Calculated properties

crystal & space group & functional & net moment [μB/atom] \\
\hline
orthorhombic ZrP$_{2}$ (zirconium diphosphide) & #62 & PBE & 0.0 \\
orthorhombic NaGaH$_{4}$ (sodium tetrahydridogallate) & #63 & PBE & 0.0 \\